Calculated properties

At the rev-vdW-DF2 on r²SCAN+rVV10 geometries level, one Ga adatom on a free-standing one-layer h-BN sheet with a single B vacancy whose 3 rim atoms are O in place of the host atoms (remark: the same calculation in r2SCAN+rVV10 missed its lab check) shows a binding energy at the most stable site, relative to the free atom (positive = bound) of 0.43 eV, an energy of the transition state for crossing the sheet, with the free atom as zero of 2.88 eV, a lowest-energy-site energy with respect to an adatom on the pristine monolayer of -0.12 eV and an energy of the penetration transition state referenced to the adatom on the pristine sheet of 3.18 eV.
At the rev-vdW-DF2 level, the reaction Ti(N(CH3)2)(NH)* → Ti(N(CH3)2)* + NH* on N/Ti-terminated TiN(100) (remark: the saddle has no imaginary mode on a rigid slab) shows a length of the breaking Ti-N bond in the transition state of 3.31 Å, a Bader charge on the adsorbate in the transition state (net) of -0.48 e and a ΔE_ZPE‡ for the forward reaction of -0.04 eV.
According to harmonic transition-state theory on RPBE//rev-vdW-DF2, the reaction Ir(MeCp)(cod)* → Ir(cyclo[C(CH2)CHCHCHCH])(cod)* + H* on Ir(111) (cod: 1,5-cyclooctadiene) (remark: the reactant is unbound in this method, so this means little) has a log10 k_fwd (s⁻¹) at 200 °C of 6.7, a log10 k_fwd (s⁻¹) at 300 °C of 7.8 and a log10 k_fwd (s⁻¹) at 400 °C of 8.6.
According to GGA-PBEsol, interstitial He in α-quartz SiO2 (space group P3221) (in the lowest form on its migration path) (remark: not checked against measurements) has a minimum principal component of the elastic dipole tensor for q = 0 (positive = expansive) of 0.9 eV, an intermediate eigenvalue of the elastic dipole tensor in charge state 0 (positive for lattice expansion) of 2.0 eV and a highest principal component of the elastic dipole tensor, P_max (charge state 0, positive for expansion of the host) of 3.2 eV.
According to r²SCAN+rVV10, an O atom (bonded to C and Hf; accepting an H bond from O; one of 3 alike) of intact adsorbed Hf(OMe)4 on hydroxylated α-Al2O3(0001) surface with 15.3 bridging OH groups per nm² (coverage 0.73 per nm²) has an O–C bond length of 1.40 Å, an O–Hf bond length of 2.01 Å, a H···A contact length of the accepted hydrogen bond (D = O) of 1.53 Å and a height along the surface normal, measured from the adsorbate-free slab's topmost heavy atom of 2.2 Å.
According to r²SCAN+rVV10, wurtzite AlN doped with 16.7% La on the cation sites, with the dopants aligned in continuous columns along the c axis (stress-free, Al40La8N48 cell) (remark: this method missed its lab check) has a thickness-mode electromechanical coupling coefficient kt² of 2.0 %.
At the transition-state theory on RPBE//r²SCAN+rVV10 level, the reaction SiH4(g) → SiH3* + H* (dissociative adsorption; SiH3 goes to the As atom and H to the Ga atom) at a threefold atom at the trench's edge and the dimer atom that it bears (bare Ga and bare As) on clean β2(2×4)-reconstructed GaAs(001) (2.55 nm² cell) (remark: r2SCAN+rVV10 missed its lab check on barriers) shows a base-10 logarithm of the per-site rate (s⁻¹, per free site) of barrier crossing from the gas at 1 Torr and 400 °C of -6.3, a base-10 logarithm of the per-site rate (s⁻¹, per free site) of barrier crossing from the gas at 1 Torr and 550 °C of -4.6 and a base-10 logarithm of the per-site rate (s⁻¹, per free site) of barrier crossing from the gas at 1 Torr and 700 °C of -3.4.
According to ωB97M-V//ωB97X-D3(BJ), gaseous MoBr2(CO)3⁺ (doublet, cation of: dibromotricarbonylmolybdenum) has an electronic energy of the S = 3/2 state relative to the S = 1/2 state of 0.32 eV.
According to r²SCAN-D4/SMD//B3LYP-D4 with no outer waters, complex formation in water (SO4²⁻ + [Ru(H2O)6]³⁺ ⇌ [Ru(SO4)(H2O)5]⁺ + H2O) (ligand, in any protonation state: sulfate) (remark: the same calculation in ωB97M-V/SMD missed its lab check; the method's mean absolute error on like measurements is 8.8 log units) has a base-10 logarithm of the binding constant K at 25 °C of 23.5.
At the ωB97M-V//PBE0-D3(BJ) level, the gas-phase reaction V(NEtMe)4 + NH3 → V(NH2)(NEtMe)3 + HNEtMe (remark: not checked against measurements; the barrier from the reactants' complex may be much higher) shows a one-step enthalpic barrier at 298 K, measured from the isolated reactants of 65.5 kJ/mol, an apparent Gibbs free energy barrier of the single step at 298 K and 1 bar, relative to infinitely separated reactants of 122 kJ/mol, an apparent Gibbs free energy barrier of the single step at 500 K and 1 bar, relative to infinitely separated reactants of 158 kJ/mol and an apparent Gibbs free energy barrier of the single step at 700 K and 1 bar, relative to infinitely separated reactants of 192 kJ/mol.
At the PW6B95-D3(BJ)//ωB97X-D3(BJ) level, the gas-phase abstraction SiH3N(CH3)2 + OH → SiH3N(CH2)(CH3) + H2O shows a heat of reaction ΔH at 298 K of -110.0 kJ/mol.
According to r²SCAN molecular dynamics, the recoil ejection of SiCl from the surface of H-capped Si(111) (one H per first-layer Si) functionalized with 5.2 Cl per nm² by displacement of H (kick along the outward normal to the group SiCl as a whole, which has 3 Si-Si bonds to the surface and whose Si lies 2.07 Å below the highest atom, 1.15 nm² cell at 0 K, one trajectory after a recoil of 8.998 eV) has a magnetisation integrated within the SiCl group's atomic spheres at t = 129.84 fs of 0.27 μB.
At the optB88-vdW//r²SCAN+rVV10 level, MoOF4 adsorbed on a full inhibitor layer of acetylacetone (enol) (bound by Hacac → C5H7O2* + ½ H2; 2.7 per nm²), less one molecule per cell, on bare W(110) surface (1.48 nm² cell) (remark: not checked against measurements; its electronic state is in doubt) shows a molecular E_ads, negative for exothermic adsorption of -4.08 eV.
At the HSE level, H at an interstitial site neighboring a lattice vacancy in cubic diamond (carbon) (charge -2, spin 1/2, about Cs symmetry, nucleus: C with 4 C at 1.51 to 1.56 Å, 1.51 Å from the atom with the most spin, mean of 2 alike) shows a ¹³C Fermi contact term a of -8.01 MHz, an axial component b of the carbon-13 hyperfine tensor (A∥ = a + 2b) of 1.82 MHz, a net spin within the atom's Voronoi cell of 0.007 electrons, a net s-electron spin within the atom's projector augmented-wave sphere of -0.001 electrons and an integrated p spin density inside the atomic PAW sphere of -0.004 electrons.
At the DD-RSH-CAM level, a Ta-on-Si substitution in alpha-silicon nitride (space group P31c) (on the 6c site with 4 N neighbours at a mean 1.74 Å) (remark: spin-orbit coupling matters here, and is left out; less sure for a partly filled d or f shell; a charge may not be stable; an unsure finite-size correction; the carriers may be the host's own; this method missed its lab check) shows a (5-/4-) charge transition level above the VBM of 7.17 eV and a (5-/4-) charge transition level below the CBM of 0.08 eV.
According to r²SCAN+rVV10, the ligand transfer F* + GaCl3 → Cl* + GaFCl2, which hands Cl to a top Zn atom (originally bonded to 4 F and 1 O) on surface-fluorinated wurtzite ZnO(10-10), θ(F) = 11.9 nm⁻² (1.34 nm² cell) (remark: the surface is metastable, as it has a lower form) has a chlorine-zinc distance in the transition-state geometry, for the bond that forms of 2.13 Å, a gallium-fluorine distance in the transition-state geometry, for the bond that forms of 2.01 Å, a gallium-chlorine distance in the transition-state geometry, for the bond that breaks of 3.03 Å, a F-Zn distance at the transition state, a bond that the reaction breaks, shorter of two of 1.99 Å, a r‡(F-Zn), longer of two cleaved bonds of 2.23 Å and a lower-bound estimate of the imaginary harmonic frequency at the transition state of 43 cm⁻¹.
At the HISS level, a Nb-on-Si substitution in zincblende SiGe (an ordered alloy, net spin 1 μB at charge 0 and 2 μB at charge -1) (remark: from an extrapolated curve; such barriers missed their lab check, and real ones can be far lower) shows a classical barrier for hole capture at charge state -1 (configuration-coordinate diagram) of 2.46 eV.
According to PBE0-D3(BJ)/SMD//B3LYP-D4, the Sn–O bond-breaking reaction of HBr with the Sn(CH3)(OH)2-OSn(OH)2CH3 cluster (Sn-oxo photoresist model) in water (3 further explicit waters, etchant at 1 mol/L, its parts already together, a path on which the metal first binds the new group) (remark: this method missed its lab check; rough, as its top isn't a saddle; the metal has fewer neighbors than in many solids, so may react far more easily than its film; the metal may hold too few waters; ωB97M-V's barriers on metals are below measured ones; forms with a further bridge, which can be much lower, were left out) has a Gibbs free energy barrier at 25 °C (largest rise from the reactants or any preceding minimum) of 41.6 kJ/mol and a log10 of the pseudo-first-order Eyring rate constant per bond in s⁻¹ at 25 °C and 1 mol/L preassociated etchant of 5.5.
According to rev-vdW-DF2, SiBr2* → SiBr* + Br* on the Si-terminated tetragonal MoSi2(112) surface (remark: not checked against measurements; the surface itself rearranges) has a ΔE of reaction with adsorbates at infinite separation of -0.30 eV.
According to r²SCAN+rVV10//rev-vdW-DF2, Cu2P7 (space group C2/m) (remark: not checked against measurements) has a heat of formation (from solid Cu and black phosphorus) of -0.15 eV atom⁻¹.
At the scalar-relativistic r²SCAN level, an isolated pair of neutral Ba and Lu atoms (lowest electronic state found) shows a highest occupied orbital eigenvalue ε_H at 1.5 Å of -3.15 eV, a highest occupied orbital eigenvalue ε_H at 1.6 Å of -3.15 eV, a highest occupied orbital eigenvalue ε_H at 1.8 Å of -2.70 eV, a highest occupied orbital eigenvalue ε_H at 2 Å of -2.39 eV, a highest occupied orbital eigenvalue ε_H at 2.2 Å of -2.48 eV and a highest occupied orbital eigenvalue ε_H at 2.4 Å of -2.53 eV.
At the DFT-LDA level, TiO2:Al,F (rutile, 1 Al_Ti + 1 F_O in 8 f.u.) (lowest arrangement found, (101) film clamped to the lattice of MoO2, space group P1, the ideal rutile cell's axes, single domain at 0 K and fixed strain) (remark: the same calculation in r2SCAN+rVV10 missed its lab check; functionals disagree on how polar it is; for one orientation of the dopants; the cell is polar, so this may be a frozen ferroelectric's response; undoped rutile TiO2 comes out much too soft) shows a through-thickness large-signal dielectric constant κ for a ±1 MV/cm field swing of 122, an out-of-plane induced polarization at 1 MV/cm (stiffer sense) of 8.98 μC cm⁻² and an out-of-plane energy storage density at 1 MV/cm (stiffer polarity) of 4.00 J/cm³.
At the r²SCAN level, an O atom (bonded to 1 In, 1 Ga and 2 Zn; 3.96 Å from the defect) at interstitial H (charge -1; as H on metal; nearest metals Zn at 1.7 Å, In at 2.0 Å, Ga at 2.4 Å, Zn at 3.0 Å and Ga at 3.1 Å) in amorphous InGaZnO4 generated with a cooling rate of 3 K/ps (remark: such values missed their lab check; a learned potential made the glass; usually not the lowest form at this charge) shows a C_Q (e²qQ/h) of ¹⁷O of 3.26 MHz and an asymmetry parameter of the nuclear quadrupole interaction of 0.33.
At the ωB97M-V/SMD//B3LYP-D4 level, the third transition state in the aqueous cleavage of the Si-Si bond of SiH2(OH)-SiF3 (a cluster model of silicon) by water (3 further explicit waters, in pure water, associative path; at this point: Si-Si breaks) shows a Si–Si(leaving group) Wiberg bond index of 0.48, an IAO atomic charge at the Si centre of 1.16 e and an IAO charge on the leaving Si of 1.22 e.
At the RPBE level, H at an interstitial site in α-cobalt (in the lowest form on its migration path) (remark: a rival form or path lies close; this method missed its lab check) shows a P_min, lowest principal value of the elastic dipole tensor P_ij (P > 0 for expansion) of 1.6 eV, a middle principal value of the elastic dipole tensor P_ij (positive = expands the crystal) of 2.8 eV and a maximum eigenvalue of the elastic dipole tensor P_ij (positive = expansive) of 2.8 eV.
According to rev-vdW-DF2, the reaction CH* + O* → OH* + C* on Ru(10-11) has a length of the breaking C-H bond in the transition state of 1.45 Å, a H-O bond length in the transition state (forming bond) of 1.33 Å, an imaginary frequency of the transition state (magnitude, rigid slab) of 1765 cm⁻¹, a Bader charge on the adsorbate in the transition state (net) of -1.32 e and a ΔE_ZPE‡ for the forward reaction of -0.15 eV.
At the rev-vdW-DF2 level, the reaction CoH(PF3)4(g) + 1/2 Si2H6(g) → CoSi(s) + 4 PF3(g) + 2 H2(g) (remark: this method missed its lab check, putting depositions too far uphill) shows an electronic reaction energy ΔE_r of 0.64 eV, a thermodynamic driving force as ΔG of reaction at 200 °C, each gas at 1 bar of -2.75 eV, a thermodynamic driving force as ΔG of reaction at 300 °C, each gas at 1 bar of -3.39 eV and a thermodynamic driving force as ΔG of reaction at 400 °C, each gas at 1 bar of -4.02 eV.
According to r²SCAN, an O atom (bonded to 2 In, 1 Ga and 1 Zn; 3.94 Å from the defect) at an O vacancy holding one H (charge -1; as H on metal; the missing O was bonded to 1 In and 3 Zn; nearest metals Zn at 1.6 Å, Zn at 1.8 Å, In at 2.0 Å, Zn at 2.2 Å and Zn at 3.1 Å) in amorphous phase of In-Ga-Zn-O with 5:1:6 cation stoichiometry (remark: not checked against measurements; a learned potential made the glass; it may ionize in a larger cell; metals trap two of the electrons, and in HSE06 such forms are almost never as stable as charge +1; without the cell's charged background, about 0.2 eV higher per unit of positive charge; with the core hole its sign may differ) has an initial-state chemical shift of the O 1s binding energy from its mean in the defect-free film of 0.07 eV and a ΔE_B(O 1s, initial state) with respect to the same site in the defect-free cell of -0.01 eV.
At the r²SCAN+rVV10 level, a wurtzite AlN(0001) capacitor with short-circuited Pt(111) electrodes (8 cation planes thick, fcc Pt strained to fit the film, abrupt single-domain model) (remark: the same calculation in HSE06 missed its lab check; an electrode reconstructed) shows an E_C − E_F at the interface that the polarisation points away from of 3.48 eV, an n-type Schottky barrier with polarisation pointing towards the interface of 3.47 eV, a p-type SBH (polarization away from the interface) of 1.44 eV and a hole SBH at the interface on the head side of the polarization vector of 1.45 eV.
At the r²SCAN with spin–orbit coupling level, Ti2PbC (space group P6_3/mmc) (r2SCAN structure) shows a G/A (ballistic) across (0001) of 0.206 ×10¹⁵ S/m², a G/A (ballistic) across (10-10) of 0.671 ×10¹⁵ S/m², a G/A (ballistic) across (11-20) of 0.668 ×10¹⁵ S/m² and a G/A (ballistic) across (10-11) of 0.662 ×10¹⁵ S/m².
According to optB86b-vdW on r²SCAN geometries, Ru in solid solution in WSi2 (tungsten disilicide) (space group I4/mmm) (rich limits set by the pure elements or spontaneous vacancies, ignoring other compounds) (remark: not checked against measurements; may not be converged with the cell's size; this route is in doubt) has an equilibrium interstitial diffusion activation energy Q in the W-rich limit, measured from its lowest-energy site of 7.38 eV and an equilibrium interstitial diffusion activation energy Q in the Si-rich limit, measured from its lowest-energy site of 8.30 eV.
According to detailed balance with unit sticking on rev-vdW-DF2, H2 on Al-terminated θ-CuAl2(001) (remark: this method missed its lab check on binding energies) has a log10(k_des/s⁻¹) at 200 °C of 11.3, a log10(k_des/s⁻¹) at 300 °C of 11.2 and a log10(k_des/s⁻¹) at 400 °C of 11.2.